A two-dimensional (2D) nanosheet of Cu2VS4 (P-42m) (2 layers thick) was studied in HSE06+D3(BJ), where its electronic density of states near the Fermi level (within about 0.2 eV) equals 0.603 states/eV per atom.